Relaxed structures from a DFT study of interstitial H near the interface of SiO2 on relaxed Si0.5Ge0.5(001)

They can include metastable forms and reference structures, such as a clean host or a free molecule. Learned potentials proposed many of the starting structures, and made any amorphous part.

A periodic cell (Ge47H5O72Si89, charge -1), relaxed in r2SCAN:
213
Lattice="11.1006 0 0 0 11.1006 0 0.0499 0.6202 30.3851" pbc="T T T"
H 2.749 8.366 0.017
O 10.44 5.624 0.171
O 11.002 0.379 0.328
Ge 1.725 7.364 0.541
O 5.383 9.183 0.52
O 3.546 10.962 0.514
Ge 6.658 1.175 0.575
Si 4.739 4.819 0.701
Si 1.004 1.492 0.802
Si 6.663 6.312 0.773
Si 9.963 10.292 0.775
Si 9.565 4.482 0.934
Si 5.895 8.289 1.795
Si 2.717 0.345 1.878
Ge 5.631 2.953 1.935
Si 2.891 5.754 1.899
Ge 0.112 8.593 1.948
Si 8.271 0.161 2.047
Ge 11.018 3.057 2.107
Si 8.222 5.648 2.36
Ge 4.143 1.609 3.326
Si 1.488 4.396 3.326
Ge 4.26 7.179 3.276
Si 7.022 9.755 3.337
Si 1.534 9.915 3.333
Ge 9.749 7.191 3.376
Ge 9.629 1.582 3.455
Si 6.942 4.174 3.573
Ge 0.047 0.141 4.725
Si 2.8 3.005 4.741
Ge 0.054 5.726 4.734
Si 2.866 8.54 4.717
Ge 5.554 11.19 4.665
Ge 5.526 5.676 4.777
Si 8.394 8.532 4.804
Si 8.341 2.917 4.928
Ge 1.438 1.576 6.122
Ge 1.472 7.135 6.116
Ge 7.004 7.084 6.133
Si 4.171 9.888 6.13
Ge 6.947 1.467 6.172
Si 4.124 4.34 6.176
Si 9.744 4.352 6.162
Si 9.743 9.898 6.163
Ge 5.553 2.949 7.529
Ge 0.036 2.978 7.538
Si 2.768 5.702 7.538
Si 8.354 5.685 7.534
Ge 0.049 8.527 7.537
Ge 5.582 8.522 7.51
Si 2.796 11.242 7.508
Si 8.351 11.215 7.549
Ge 4.132 1.547 8.923
Ge 9.706 1.552 8.915
Si 1.423 4.342 8.929
Si 6.99 4.31 8.909
Ge 4.148 7.11 8.902
Ge 9.704 7.103 8.915
Si 1.452 9.888 8.929
Si 6.98 9.871 8.914
Si 2.777 2.974 10.294
Si 8.348 2.956 10.302
Ge 5.552 5.674 10.278
Ge 11.096 5.673 10.316
Si 2.797 8.505 10.315
Si 8.321 8.515 10.281
Ge 0.029 11.246 10.314
Ge 5.569 11.235 10.301
Si 9.68 9.864 11.647
Ge 1.433 1.593 11.717
Ge 6.99 1.554 11.699
Si 4.134 4.321 11.675
Si 9.692 4.304 11.707
Ge 1.419 7.074 11.706
Ge 6.946 7.11 11.664
Si 4.155 9.88 11.687
Si 8.298 5.689 13.02
Ge 11.071 8.512 13.033
Ge 5.56 2.995 13.058
Ge 11.09 2.968 13.146
Si 2.756 5.616 13.102
Ge 5.526 8.497 13.09
Si 2.804 11.249 13.054
Si 8.367 11.229 13.055
Si 1.322 9.96 14.349
Si 6.913 4.421 14.44
Ge 9.67 7.034 14.416
Si 7.03 9.826 14.406
Ge 9.725 1.478 14.515
Ge 4.201 1.554 14.456
Ge 4.044 7.087 14.471
Si 1.429 4.281 14.593
Si 8.3 3.02 15.706
Si 2.562 8.521 15.712
Si 8.385 8.498 15.818
Ge 5.681 11.196 15.781
Ge 0.025 5.749 15.929
Ge 5.499 5.768 15.892
Si 2.815 2.863 15.969
Ge 0.262 11.406 15.967
Si 10.214 9.534 16.94
Ge 3.783 10.131 16.901
Si 7.062 1.597 17.051
Si 0.759 7.77 17.068
Ge 9.818 4.112 17.23
Si 6.923 7.19 17.153
Si 4.236 4.258 17.255
Si 2.741 1.035 17.584
H 10.827 3.042 17.674
O 8.35 0.94 17.859
O 7.699 6.178 18.161
O 6.027 8.13 18.167
H 4.039 9.612 18.299
Si 5.379 2.534 18.369
O 4.129 1.48 18.466
O 3.301 4.972 18.456
O 9.795 9.935 18.524
O 0.964 7.586 18.709
O 1.73 0.681 18.86
Si 8.796 5.337 18.985
Si 8.645 10.959 19.009
O 7.256 10.192 19.241
Si 6.334 8.927 19.53
O 0.906 5.116 19.557
Si 2.39 4.52 19.713
O 9.808 6.418 19.69
Si 0.313 6.595 19.802
O 5.921 2.874 19.89
O 2.233 2.951 19.864
O 8.032 4.496 20.155
Si 1.771 1.478 20.262
O 5.008 9.522 20.259
O 9.012 0.624 20.385
O 7.06 7.921 20.597
Si 6.629 4.008 20.794
O 0.308 1.497 20.941
O 5.615 5.261 20.919
O 3 5.023 21.121
O 4.067 7.36 21.248
O 0.74 7.121 21.266
O 2.785 0.902 21.387
Si 10.139 0.717 21.524
Si 4.292 5.821 21.628
Si 4.487 8.861 21.64
O 10.523 10.314 21.998
Si 7.128 8.069 22.207
O 6.902 3.417 22.274
O 3.233 9.599 22.289
O 8.448 8.873 22.595
O 5.762 8.837 22.669
Si 2.717 11.073 22.709
O 9.599 1.484 22.829
O 7.161 6.632 22.934
Si 0.691 6.964 22.861
Si 9.883 9.345 23.118
O 4.375 5.691 23.246
O 11.076 5.588 23.308
H 1.371 11 23.255
O 10.923 8.178 23.45
O 2.137 7.003 23.559
O 3.689 0.497 23.879
Si 6.623 3.241 23.85
O 5.198 2.581 24.139
Si 9.265 2.115 24.266
O 9.813 3.614 24.287
Si 3.332 6.274 24.346
O 7.672 2.179 24.459
Si 7.333 6.152 24.471
O 9.591 10.064 24.521
O 6.728 4.664 24.619
Si 10.195 5.133 24.575
O 8.914 6.095 24.766
Si 4.303 1.518 24.941
O 2.808 5.037 25.234
O 4.036 7.385 25.282
O 9.881 1.3 25.519
O 6.645 7.208 25.494
O 3.152 2.429 25.626
Si 10.201 10.838 25.772
O 0.711 10.663 25.915
O 11.013 5.207 25.959
O 5.054 0.661 26.101
Si 3.21 3.897 26.295
Si 5.286 7.654 26.273
O 5.285 9.203 26.746
O 4.662 4.207 26.935
O 9.548 10.232 27.132
O 3.005 10.487 27.173
Si 4.622 10.622 27.178
Si 1.488 10.976 27.309
O 2.196 3.897 27.527
Si 10.687 5.107 27.53
O 1.306 1.436 27.631
O 5.134 6.727 27.593
O 9.178 5.617 27.847
O 10.841 3.578 28.081
Si 5.247 5.184 28.079
Si 1.202 2.893 28.285
O 6.783 4.714 28.256
O 0.653 6.076 28.277
Si 10.24 9.73 28.51
O 0.714 10.17 28.486
O 10.272 8.14 28.741
O 5.053 11.088 28.669
Si 8.038 5.421 28.977
O 4.474 5.059 29.498
Si 0.209 7.098 29.454
H 7.39 2.299 29.695
O 7.483 6.806 29.662
O 9.411 10.384 29.73
O 1.634 2.82 29.833
O 8.644 4.456 30.147
Si 5.074 11.256 30.292

A periodic cell (Ge47H5O72Si89, charge -1), relaxed in r2SCAN:
213
Lattice="11.1006 0 0 0 11.1006 0 0.0499 0.6202 30.3851" pbc="T T T"
H 2.726 8.327 -0.002
O 10.413 5.601 0.243
O 10.946 0.362 0.312
O 5.373 9.183 0.424
O 3.537 10.954 0.441
Ge 6.634 1.157 0.524
Ge 1.695 7.33 0.518
Si 4.69 4.771 0.723
Si 0.964 1.474 0.753
Si 6.604 6.294 0.761
Si 9.92 10.268 0.771
Si 9.509 4.457 0.956
Si 5.85 8.3 1.723
Si 2.704 0.327 1.804
Ge 5.627 2.924 1.933
Si 2.854 5.738 1.901
Ge 0.096 8.576 1.929
Si 8.233 0.152 2.033
Ge 10.988 3.027 2.095
Si 8.171 5.649 2.363
Ge 4.234 7.181 3.247
Ge 4.117 1.582 3.291
Si 1.455 4.375 3.314
Si 6.982 9.741 3.303
Si 1.524 9.906 3.297
Ge 9.602 1.564 3.445
Ge 9.726 7.18 3.358
Si 6.92 4.159 3.576
Ge 5.529 11.176 4.643
Ge 0.035 0.126 4.7
Si 2.785 2.988 4.714
Ge 0.03 5.715 4.719
Si 2.85 8.536 4.697
Ge 5.502 5.676 4.758
Si 8.369 8.526 4.775
Si 8.331 2.909 4.924
Ge 1.429 1.562 6.1
Ge 1.459 7.125 6.094
Ge 6.993 7.077 6.115
Si 4.158 9.877 6.118
Si 9.728 9.885 6.138
Ge 6.932 1.453 6.155
Si 4.107 4.329 6.153
Si 9.734 4.343 6.157
Ge 5.548 2.947 7.51
Ge 0.039 2.969 7.522
Si 2.76 5.694 7.52
Si 8.347 5.683 7.523
Ge 0.039 8.52 7.515
Ge 5.58 8.52 7.496
Si 2.791 11.238 7.495
Si 8.346 11.205 7.531
Ge 4.136 1.543 8.91
Ge 9.709 1.542 8.893
Si 1.426 4.331 8.917
Si 6.987 4.307 8.895
Ge 4.151 7.102 8.879
Ge 9.702 7.1 8.905
Si 1.446 9.883 8.908
Si 6.983 9.865 8.909
Si 2.794 2.976 10.288
Si 8.359 2.952 10.278
Ge 5.561 5.681 10.267
Ge 11.099 5.665 10.297
Si 2.804 8.504 10.286
Si 8.324 8.51 10.282
Ge 0.031 11.241 10.302
Ge 5.582 11.243 10.296
Si 9.685 9.867 11.644
Ge 1.447 1.586 11.7
Ge 7.008 1.572 11.696
Si 4.154 4.331 11.668
Si 9.696 4.297 11.69
Ge 1.437 7.066 11.67
Ge 6.962 7.099 11.675
Si 4.172 9.868 11.662
Si 8.315 5.664 13.032
Ge 11.068 8.471 12.995
Si 2.843 11.253 13.028
Ge 0.03 2.994 13.121
Ge 5.605 3.042 13.063
Si 2.778 5.636 13.082
Ge 5.54 8.501 13.088
Si 8.372 11.233 13.063
Si 1.389 9.875 14.269
Ge 4.256 1.57 14.417
Ge 9.708 6.992 14.419
Si 7.027 9.839 14.421
Ge 9.702 1.569 14.485
Si 6.945 4.444 14.515
Ge 4.078 7.078 14.471
Si 1.457 4.311 14.568
Si 2.621 8.51 15.721
Si 8.327 3.039 15.814
Si 8.38 8.45 15.775
Ge 0.076 11.2 15.778
Ge 5.712 11.243 15.811
Si 2.828 2.85 15.89
Ge 0.061 5.735 15.969
Ge 5.523 5.832 15.966
Ge 3.751 10.241 16.854
Si 2.01 0.829 16.97
Si 10.181 9.393 16.963
Si 0.838 7.751 17.102
Si 7.122 1.571 17.159
Si 4.215 4.258 17.235
Ge 9.833 4.158 17.339
Si 6.957 7.308 17.291
H 10.828 3.077 17.782
O 8.362 0.909 18.034
O 7.65 6.18 18.223
O 3.24 5.095 18.298
O 6.374 8.445 18.326
H 3.947 9.86 18.311
Si 5.487 2.645 18.432
O 9.762 9.824 18.497
O 1.835 0.706 18.626
O 1.079 7.669 18.729
O 4.32 1.562 18.837
Si 8.837 5.479 19.074
Si 8.885 10.998 19.191
Si 2.861 1.566 19.548
O 2.17 3.008 19.492
O 0.891 5.23 19.548
Si 2.355 4.588 19.574
O 9.861 6.639 19.55
O 6.172 3.145 19.81
Si 6.505 9.107 19.811
O 7.537 10.352 19.82
Si 0.356 6.737 19.864
O 9.833 0.693 20.248
O 5.037 9.616 20.301
O 8.156 4.758 20.358
Si 6.695 4.255 20.854
O 5.628 5.465 20.863
O 7.001 8.021 20.91
O 3.087 4.884 20.966
O 3.816 7.38 20.978
O 3.097 1.091 21.054
O 0.715 7.208 21.323
Si 4.206 5.897 21.51
Si 4.185 8.871 21.488
Si 10.358 11.452 21.762
O 2.892 9.736 21.886
O 9.852 9.958 21.988
O 0.855 11.492 22.06
Si 2.451 11.263 22.206
O 6.806 3.525 22.278
Si 6.725 8.092 22.521
O 5.213 8.671 22.736
O 9.639 1.377 22.77
O 9.779 7.529 22.895
Si 0.411 7.192 22.963
O 4.287 5.761 23.109
O 6.915 6.618 23.132
Si 9.329 9.014 23.187
O 7.706 9.14 23.222
O 11.086 5.617 23.424
O 2.029 6.913 23.514
H 0.611 8.576 23.496
O 3.09 0.581 23.638
Si 6.49 3.13 23.811
O 5.178 2.194 23.926
Si 9.302 2.013 24.213
O 10.091 3.394 24.336
Si 3.237 6.258 24.263
O 7.717 2.252 24.364
Si 10.184 4.991 24.563
Si 7.144 5.931 24.578
O 9.756 9.598 24.624
Si 4.047 1.342 24.706
O 6.343 4.511 24.654
O 8.697 5.604 24.775
O 2.873 4.969 25.175
O 4.001 7.309 25.253
O 9.724 1.017 25.414
O 3.129 2.381 25.525
O 6.586 6.967 25.709
Si 10.157 10.609 25.765
O 4.712 11.437 25.811
O 10.92 5.208 25.993
O 0.666 10.564 25.987
Si 3.183 3.823 26.236
Si 5.176 7.505 26.33
O 5.212 9.057 26.816
O 4.591 4.041 27.01
Si 4.491 10.479 27.109
O 9.47 10.116 27.162
O 2.899 10.294 27.329
O 2.1 3.829 27.419
Si 1.412 10.879 27.383
Si 10.61 5.039 27.54
O 1.305 1.355 27.658
O 4.905 6.602 27.657
O 9.109 5.56 27.882
O 10.768 3.493 28.059
Si 5.131 5.069 28.121
Si 1.148 2.839 28.234
O 6.692 4.677 28.305
O 0.583 5.972 28.336
Si 10.144 9.654 28.547
O 5.023 11.115 28.533
O 0.602 10.133 28.576
O 10.203 8.066 28.788
Si 7.96 5.386 28.991
Si 0.156 7.031 29.474
O 4.391 4.924 29.562
H 7.411 2.308 29.684
O 7.427 6.786 29.665
O 1.58 2.817 29.793
O 9.315 10.319 29.769
O 8.577 4.442 30.18
Si 5.05 11.248 30.165

A periodic cell (Ge47H5O72Si89, charge +1), relaxed in r2SCAN:
213
Lattice="11.1006 0 0 0 11.1006 0 0.0499 0.6202 30.3851" pbc="T T T"
O 10.44 5.544 0.119
O 10.949 0.368 0.319
O 5.377 9.193 0.411
O 3.532 10.968 0.45
Ge 6.647 1.175 0.531
Ge 1.694 7.339 0.504
Si 4.715 4.814 0.711
Si 6.633 6.327 0.747
Si 0.964 1.472 0.795
Si 9.928 10.283 0.824
Si 9.519 4.455 0.901
Si 5.857 8.319 1.722
Si 2.709 0.331 1.83
Ge 5.627 2.946 1.917
Si 2.863 5.753 1.888
Ge 0.108 8.579 1.942
Si 8.235 0.176 2.057
Ge 10.979 3.044 2.095
Si 8.204 5.658 2.325
Ge 4.241 7.196 3.239
Ge 4.127 1.601 3.292
Si 1.459 4.389 3.305
Si 6.981 9.755 3.309
Si 1.537 9.907 3.311
Ge 9.736 7.183 3.359
Ge 9.605 1.584 3.46
Si 6.938 4.178 3.55
Ge 5.532 11.191 4.648
Ge 0.04 0.134 4.701
Si 2.787 3 4.71
Ge 0.039 5.722 4.721
Ge 5.515 5.686 4.742
Si 2.862 8.541 4.705
Si 8.372 8.532 4.771
Si 8.33 2.929 4.924
Ge 1.435 1.571 6.098
Si 4.116 4.34 6.143
Ge 1.466 7.131 6.097
Ge 6.996 7.084 6.111
Si 4.164 9.888 6.122
Si 9.731 9.891 6.135
Ge 6.936 1.466 6.155
Si 9.739 4.354 6.158
Ge 0.041 2.974 7.519
Ge 5.549 2.955 7.507
Si 2.768 5.698 7.517
Si 8.349 5.691 7.521
Ge 0.042 8.526 7.514
Ge 5.585 8.527 7.494
Si 2.792 11.246 7.495
Si 8.349 11.213 7.528
Ge 9.712 1.547 8.892
Ge 4.137 1.55 8.907
Si 1.43 4.334 8.913
Si 6.988 4.313 8.893
Ge 4.155 7.108 8.877
Ge 9.704 7.107 8.902
Si 1.448 9.888 8.908
Si 6.987 9.87 8.907
Si 2.794 2.978 10.286
Si 8.36 2.956 10.275
Ge 5.56 5.683 10.265
Ge 11.099 5.668 10.291
Si 2.805 8.508 10.284
Si 8.326 8.513 10.281
Ge 0.031 11.244 10.3
Ge 5.581 11.246 10.29
Si 9.685 9.87 11.643
Ge 1.45 1.585 11.697
Ge 7.007 1.574 11.691
Si 4.151 4.333 11.666
Si 9.697 4.301 11.687
Ge 1.436 7.067 11.664
Ge 6.964 7.099 11.671
Si 4.174 9.87 11.661
Si 8.311 5.662 13.033
Ge 11.068 8.472 12.991
Si 2.842 11.25 13.028
Ge 0.032 2.995 13.114
Ge 5.6 3.039 13.058
Si 2.773 5.637 13.079
Ge 5.542 8.499 13.083
Si 8.367 11.233 13.058
Si 1.39 9.87 14.269
Ge 4.254 1.569 14.418
Ge 9.702 6.997 14.415
Si 7.025 9.838 14.418
Ge 9.703 1.568 14.472
Si 6.937 4.436 14.514
Ge 4.075 7.079 14.464
Si 1.454 4.309 14.566
Si 2.623 8.504 15.726
Si 8.318 3.022 15.807
Si 8.378 8.457 15.781
Ge 0.074 11.202 15.768
Ge 5.707 11.234 15.812
Si 2.821 2.848 15.893
Ge 0.053 5.735 15.961
Ge 5.508 5.825 15.963
Ge 3.742 10.242 16.86
Si 1.998 0.828 16.967
Si 10.194 9.393 16.956
Si 0.836 7.742 17.092
Si 7.122 1.553 17.155
Si 4.215 4.243 17.239
Ge 9.81 4.16 17.322
Si 6.938 7.309 17.27
H 10.788 3.094 17.836
O 8.331 0.895 18.094
O 7.62 6.226 18.274
O 6.333 8.45 18.334
H 3.918 9.864 18.328
Si 5.489 2.624 18.417
O 3.241 5.043 18.355
O 9.803 9.825 18.512
O 1.815 0.711 18.636
O 4.318 1.542 18.83
O 1.059 7.637 18.75
Si 8.799 5.458 19.063
Si 8.914 10.982 19.198
Si 2.874 1.522 19.549
O 0.839 5.165 19.534
O 2.192 2.967 19.649
Si 2.318 4.546 19.587
O 9.819 6.605 19.636
O 6.157 3.07 19.839
Si 0.323 6.674 19.819
Si 6.547 9.089 19.791
O 7.613 10.278 19.894
O 9.837 0.661 20.3
O 8.108 4.761 20.372
O 5.13 9.644 20.421
Si 6.679 4.185 20.861
O 5.558 5.364 20.901
O 6.976 7.934 20.885
O 3.154 0.973 21.037
O 2.942 4.981 21.011
O 3.888 7.393 21.083
O 0.698 7.125 21.329
Si 4.167 5.847 21.527
Si 4.217 8.894 21.496
Si 10.389 11.394 21.779
O 9.919 9.865 22.003
O 2.983 9.706 22.075
O 0.89 11.412 22.059
Si 2.482 11.27 22.245
O 6.832 3.503 22.309
Si 6.897 7.87 22.471
O 5.354 8.64 22.833
O 9.706 1.248 22.873
Si 0.547 6.883 22.912
O 4.16 5.748 23.142
O 6.808 6.414 23.089
O 7.99 8.691 23.249
O 11.066 5.428 23.288
Si 9.549 9.096 23.357
O 10.586 7.904 23.551
O 3.05 0.644 23.678
O 1.973 7.095 23.652
H 4.923 8.35 23.695
Si 6.511 3.055 23.822
O 5.113 2.268 23.918
Si 9.231 1.957 24.239
O 9.767 3.454 24.193
O 7.621 1.995 24.311
Si 3.235 6.359 24.322
Si 10.13 4.962 24.526
Si 7.183 5.888 24.599
Si 3.98 1.458 24.736
O 6.536 4.413 24.738
O 8.781 5.849 24.668
O 9.572 9.998 24.652
O 4.146 7.538 25.028
O 3.05 2.575 25.43
O 2.849 5.22 25.362
O 9.781 1.249 25.583
O 6.601 7 25.638
O 10.92 5.082 25.915
Si 10.137 10.808 25.895
O 4.629 11.574 25.86
O 0.642 10.621 26.018
Si 3.164 3.929 26.29
Si 5.227 7.606 26.29
O 5.257 9.16 26.734
O 4.612 4.086 26.976
Si 4.476 10.551 27.131
O 9.45 10.226 27.236
O 2.893 10.261 27.304
Si 1.427 10.905 27.416
O 2.126 3.88 27.491
Si 10.63 5.041 27.504
O 4.83 6.649 27.514
O 1.391 1.393 27.647
O 9.126 5.571 27.806
O 10.8 3.514 28.065
Si 5.144 5.14 28.08
O 6.712 4.795 28.189
O 0.595 6.049 28.198
Si 1.175 2.855 28.282
O 5.003 11.148 28.546
Si 10.145 9.693 28.602
O 0.602 10.187 28.602
O 10.219 8.097 28.741
Si 7.982 5.44 28.946
Si 0.182 7.05 29.412
O 4.425 5.026 29.515
O 7.442 6.833 29.623
H 7.409 2.304 29.669
O 1.593 2.815 29.828
O 9.312 10.312 29.829
O 8.563 4.465 30.119
Si 5.052 11.274 30.197
H 2.767 8.959 30.356

A periodic cell (Ge47H5O72Si89, net moment 1 μB), relaxed in r2SCAN:
213
Lattice="11.1006 0 0 0 11.1006 0 0.0499 0.6202 30.3851" pbc="T T T"
O 10.437 5.549 0.132
O 10.96 0.376 0.318
O 5.369 9.192 0.409
O 3.532 10.97 0.443
Ge 6.642 1.166 0.524
Ge 1.686 7.329 0.483
Si 4.696 4.789 0.701
Si 6.617 6.306 0.736
Si 0.965 1.487 0.801
Si 9.935 10.287 0.802
Si 9.521 4.454 0.909
Si 5.854 8.309 1.709
Si 2.712 0.333 1.821
Ge 5.629 2.938 1.916
Si 2.853 5.747 1.879
Ge 0.109 8.577 1.924
Si 8.237 0.169 2.044
Ge 10.975 3.044 2.111
Si 8.194 5.657 2.323
Ge 4.236 7.189 3.229
Ge 4.128 1.596 3.29
Si 1.458 4.39 3.308
Ge 9.733 7.184 3.348
Si 6.983 9.748 3.298
Si 1.535 9.905 3.299
Ge 9.598 1.577 3.46
Si 6.936 4.174 3.55
Ge 5.536 11.186 4.642
Ge 0.04 0.131 4.696
Si 2.789 2.999 4.708
Ge 0.036 5.726 4.717
Ge 5.512 5.685 4.737
Si 2.861 8.54 4.696
Si 8.373 8.531 4.765
Si 8.326 2.926 4.925
Ge 1.435 1.57 6.094
Si 4.116 4.341 6.142
Ge 1.465 7.134 6.093
Ge 6.996 7.084 6.105
Si 4.165 9.886 6.115
Si 9.731 9.891 6.131
Ge 6.934 1.464 6.155
Si 9.738 4.354 6.154
Ge 0.043 2.976 7.516
Ge 5.549 2.956 7.506
Si 2.768 5.701 7.514
Si 8.349 5.693 7.518
Ge 0.043 8.529 7.512
Ge 5.586 8.528 7.49
Si 2.794 11.246 7.49
Si 8.351 11.213 7.526
Ge 9.713 1.55 8.89
Ge 4.138 1.552 8.906
Si 1.431 4.338 8.911
Si 6.989 4.315 8.892
Ge 4.156 7.111 8.875
Ge 9.704 7.109 8.899
Si 1.449 9.892 8.905
Si 6.988 9.873 8.904
Si 2.796 2.982 10.285
Si 8.362 2.96 10.274
Ge 5.562 5.687 10.264
Ge 11.101 5.673 10.29
Si 2.808 8.514 10.282
Si 8.328 8.517 10.278
Ge 0.035 11.249 10.3
Ge 5.585 11.25 10.29
Si 9.688 9.874 11.642
Ge 1.453 1.592 11.698
Ge 7.01 1.579 11.691
Si 4.154 4.338 11.666
Si 9.699 4.305 11.685
Ge 1.44 7.074 11.663
Ge 6.965 7.104 11.67
Si 4.176 9.877 11.661
Si 8.316 5.669 13.03
Ge 11.074 8.479 12.991
Si 2.849 11.261 13.031
Ge 0.034 3.001 13.116
Ge 5.604 3.046 13.059
Si 2.776 5.644 13.079
Ge 5.543 8.506 13.082
Si 8.372 11.239 13.058
Si 1.394 9.882 14.27
Ge 4.26 1.579 14.425
Ge 9.71 7.002 14.412
Si 7.028 9.844 14.417
Ge 9.707 1.574 14.475
Si 6.942 4.447 14.512
Ge 4.077 7.087 14.465
Si 1.456 4.318 14.568
Si 2.627 8.518 15.725
Si 8.323 3.034 15.804
Si 8.387 8.46 15.771
Ge 0.083 11.213 15.775
Ge 5.714 11.24 15.816
Si 2.826 2.863 15.899
Ge 0.055 5.74 15.966
Ge 5.516 5.837 15.962
Ge 3.749 10.25 16.866
Si 2.01 0.843 16.977
Si 10.192 9.405 16.956
Si 0.838 7.756 17.091
Si 7.136 1.562 17.156
Si 4.223 4.26 17.247
Ge 9.819 4.158 17.329
Si 6.953 7.316 17.27
H 10.81 3.088 17.807
O 8.369 0.92 18.066
O 7.631 6.196 18.23
O 6.378 8.46 18.315
H 3.937 9.866 18.327
Si 5.496 2.633 18.414
O 3.276 5.075 18.365
O 9.795 9.835 18.503
O 1.828 0.737 18.64
O 1.061 7.657 18.741
O 4.328 1.55 18.825
Si 8.8 5.461 19.064
Si 8.909 10.999 19.196
O 0.871 5.188 19.522
Si 2.888 1.547 19.562
O 2.224 3.001 19.62
Si 2.356 4.582 19.609
O 9.832 6.61 19.591
O 6.171 3.112 19.81
Si 0.331 6.687 19.814
Si 6.548 9.095 19.798
O 7.583 10.331 19.85
O 9.843 0.672 20.291
O 5.101 9.618 20.341
O 8.109 4.778 20.372
Si 6.668 4.217 20.861
O 5.547 5.382 20.905
O 7.066 7.971 20.866
O 2.961 5.001 21.039
O 3.154 1.026 21.053
O 3.876 7.419 21.094
O 0.67 7.135 21.323
Si 4.175 5.902 21.567
Si 4.307 8.902 21.568
Si 10.399 11.397 21.773
O 3.009 9.727 22.035
O 9.906 9.876 21.986
O 0.899 11.408 22.04
Si 2.498 11.257 22.236
O 6.813 3.482 22.28
Si 6.83 7.954 22.473
O 5.408 8.703 22.766
O 9.724 1.268 22.863
Si 0.529 6.89 22.91
O 6.839 6.443 23.028
O 4.186 5.787 23.181
O 11.008 5.445 23.275
O 7.994 8.693 23.27
Si 9.533 9.103 23.343
O 1.955 7.062 23.635
O 10.595 7.933 23.551
O 3.039 0.647 23.679
Si 6.492 3.058 23.801
O 5.083 2.292 23.925
Si 9.204 1.969 24.216
O 9.698 3.48 24.175
O 7.593 1.978 24.276
Si 3.196 6.326 24.349
Si 10.074 4.986 24.514
Si 7.143 5.922 24.537
O 9.608 10.034 24.623
Si 3.989 1.425 24.738
O 6.539 4.422 24.693
O 8.745 5.883 24.697
O 2.732 5.066 25.23
O 3.94 7.401 25.291
O 3.061 2.478 25.528
O 9.754 1.28 25.575
O 6.515 6.981 25.599
O 4.678 11.539 25.838
O 10.88 5.066 25.905
Si 10.141 10.843 25.872
O 0.648 10.698 26.015
Si 3.137 3.904 26.265
Si 5.178 7.578 26.32
H 0.996 7.929 26.258
O 5.248 9.137 26.759
O 4.585 4.176 26.927
Si 4.49 10.534 27.11
O 9.463 10.235 27.212
O 2.9 10.29 27.301
Si 1.434 10.921 27.418
O 2.13 3.883 27.502
Si 10.602 5.024 27.489
O 1.388 1.392 27.731
O 4.95 6.689 27.654
O 9.098 5.54 27.815
O 10.794 3.508 28.072
Si 5.143 5.138 28.096
O 0.561 6.037 28.193
Si 1.177 2.874 28.302
O 6.691 4.702 28.254
O 5.008 11.147 28.537
Si 10.147 9.693 28.575
O 0.61 10.156 28.584
O 10.19 8.096 28.749
Si 7.965 5.389 28.957
Si 0.158 7.044 29.399
O 4.396 4.969 29.524
O 7.44 6.79 29.63
H 7.413 2.3 29.671
O 9.323 10.329 29.805
O 1.583 2.871 29.858
O 8.576 4.437 30.138
Si 5.048 11.268 30.177
H 2.767 8.947 30.346
